Computed values

formula, space group, system, measured, theory, result
TlMnBr3, "Pnma, orthorhombic", -, "density = 5.77 g/cm³ (NH4CdCl3 type, X-ray density)", HSEsol, computed lowest direct bandgap 4.42 eV; mass density 5.87 g/cc; energy above the lowest-energy combination of other phases 29 meV atom⁻¹
La3AgIn2Se8, "I-42d, tetragonal", -, -, DFT-r2SCAN, incompressibility 47 GPa
Mn7Ni4Al5, "P4mm, tetragonal", -, -, DFT-r2SCAN, incompressibility 107 GPa
Pb2UO2(PO4)2 (010), "P-1, triclinic", -, -, DFT-r2SCAN, surface energy 0.35 J m⁻²
ScSnSe3, P-31m, "start: r²SCAN, carriers: holes", -, "G0W0@r2SCAN, with spin-orbit coupling where it matters, averaged at 300 K, over all directions", avg. m_h* at the G0W0 level 1.20 mₑ
Sb5Se5S2, C2/m, -, -, r2SCAN+rVV10, "transport spin polarization (negative if minority spins dominate) 0.00 %; rms Fermi velocity 6.63 10⁵ m/s; smallest principal plasma frequency 0.52 eV; bulk resistivity times mean free path, ρ_0λ 43.6 10⁻¹⁶ Ω m²; ρλ figure of merit along the optimum axis 21.2 10⁻¹⁶ Ω m²; resistivity × electron MFP, worst axis 912.8 10⁻¹⁶ Ω m²"
CdIn2SnP4, "I-42m, tetragonal", -, -, r2SCAN+rVV10, shear modulus of elasticity 32 GPa; Young's modulus (Y) 84 GPa
LaIn3S6, P21/m, (10-1) surface, -, DFT-r2SCAN, valence band maximum below the vacuum level 6.23 eV
ZnCrO4, Cmcm, -, -, DFT-r2SCAN, mass density 4.21 g/cc; energy above the lowest-energy combination of other phases -44 meV atom⁻¹; atomization energy per atom 4.49 eV atom⁻¹
Li4CoGa2, "R-3m, rhombohedral", -, -, DFT-r2SCAN, "maximum on-site magnetic moment 1.42 μ_B; spontaneous magnetization 0.00 T; abs((N_↑ − N_↓)/(N_↑ + N_↓)) at E_F 0.00 %; lowest energy among non-FM spin configurations, referenced to FM -7 meV per magnetic atom"
Pd2Hg (11-22), "P-3m1, trigonal", -, -, r2SCAN+rVV10, surface energy 1.24 J m⁻²
Ir4BeSi2, "Pnma, orthorhombic", -, -, DFT-r2SCAN, computed band gap 0.00 eV
Cd3ZnS4, I-42m, -, -, r2SCAN+rVV10, mass density 4.70 g/cc; energy above the lowest-energy combination of other phases 8 meV atom⁻¹; atomization energy per atom 3.07 eV atom⁻¹
calcite-type ScBO3, -, -, -, a fit to the RPA's screening (on r2SCAN's bands), screening wave vector 1.48 Å⁻¹
LaZnSbO, "P4/nmm, tetragonal", carriers: both, -, DFT-HSE06, "smallest HSE06 direct gap between the first and second conduction bands near the band edge (up to 5 eV) 1.06 eV; m_h* in the lightest direction (HSE06) 0.24 mₑ; m_h* in the heaviest direction (HSE06) 2.01 mₑ; assured m*_DOS,h (HSE06) 0.42 mₑ; valence band complexity factor N_v*K* from HSE06 1.4; assured p-type complexity factor at the HSE06 level 1.4"
InSn3As, P-42m, -, -, "r2SCAN, with independent particles", thin-film extinction coefficient (k) at λ = 365 nm 2.68; index of refraction of the film at 365 nm 3.67
Sb2OS2, "Pnma, orthorhombic", carriers: electrons, -, DFT-HSE06, "m_e* (HSE06, lightest direction) 0.34 mₑ; m_e* (HSE06, heaviest direction) 1.78 mₑ; assured electron density-of-states effective mass (HSE06) 0.68 mₑ; HSE06 Fermi surface complexity factor for electrons 1.3; assured Fermi surface complexity factor for electrons from HSE06 1.3; smallest HSE06 direct gap between the first and second conduction bands near the band edge 0.22 eV"
AgHg3, "P-6m2, hexagonal", -, -, DFT (LDA), average volume per atom 19.8 Å3/atom
MoOs3Si4, "R3, rhombohedral", -, -, DFT-r2SCAN, ΔE_f -0.35 eV atom⁻¹
VCr3B8, Pm, spin-orbit: if heavy, -, DFT-r2SCAN, "r2SCAN square-wire resistivity ρ (w = 8 nm, T = 300 K, any SOC correction included) 14.2 uOhm cm"
MnFe (110), "Pm-3m, cubic", -, -, DFT-r2SCAN, work function Φ 4.56 eV
ordered HgAs1.5P0.5, "Pc, monoclinic", -, -, DFT-HSE06, computed lowest direct bandgap 1.07 eV
Rb2ZnSiTe4, I-42m, (100) surface, -, DFT-r2SCAN, surface energy 0.21 J m⁻²
CaLaTiMoO6, "P21, monoclinic", -, -, r2SCAN+U, shear modulus of elasticity 82 GPa; Young's modulus (Y) 213 GPa